Computed values

compound	system	theory	remark	initial state (IS) energy with the noninteracting neutral passivated defect and NH<sub>3</sub> gas molecule as the reference [eV]	product-state energy referenced to the isolated neutral passivated defect and gaseous NH<sub>3</sub> [eV]
a Ga dangling bond (backed by three N) near the interface of SiO2 on the polar faces of GaN	0.7 Å into the GaN from interface 1, the Ga face, (0001), of GaN against SiO2, total charge 0, reaction: among the atoms of Ga-H + NH3, a step that breaks Ga-H and N-H and forms Ga-N and H-H	r2SCAN+rVV10	one path at one site in one model; not checked against measurements	-1.84	-0.63